Computed values

1. reaction Ru(Cp)* + O* → Ru* + cyclo[CH(O)CHCHCHCH]* on Ru(10-11): harmonic transition-state theory on r²SCAN+rVV10//rev-vdW-DF2 (remark: the same calculation in rev-vdW-DF2 missed its lab check on barriers; the path may rise further; a lower path, on which other bonds change too, may exist; only an estimate, as no saddle converged) log10 of the forward rate coefficient in s⁻¹ per surface site at 200 °C, for unit coverages of the reactants -14.9, log10 of the forward rate coefficient in s⁻¹ per surface site at 300 °C, for unit coverages of the reactants -10.3, log10 of the forward rate coefficient in s⁻¹ per surface site at 400 °C, for unit coverages of the reactants -7.1, log10 k_b (s⁻¹ per site, unit coverages) at 300 °C 0.8
2. reaction Mo(C6H6)2* → Mo(cyclo[CCHCHCHCHCH])(C6H6)* + H* on Mo(110) precovered with 4.6 O per nm², 1.75 nm² cell: harmonic transition-state theory on rev-vdW-DF2 (remark: this method missed its lab check on clean surfaces' barriers; may be too fast, as any rise to the separated fragments isn't counted) log₁₀ of the forward rate constant k_f (s⁻¹) at 200 °C 7.0, log₁₀ of the forward rate constant k_f (s⁻¹) at 300 °C 8.1, log₁₀ of the forward rate constant k_f (s⁻¹) at 400 °C 8.9